Simulation summary

Calculations on In₆AsSb₅ in P3m1, #156 with DFT-PBEsol (remark: doubtful) yield a c-axis κ_lat at room temperature of 7.738 W/(m K).
With HSE06+D3(BJ), we obtain for Y₄Sb₂S₃ in P-3m1, #164 an enthalpy of formation of -1.9 eV per atom.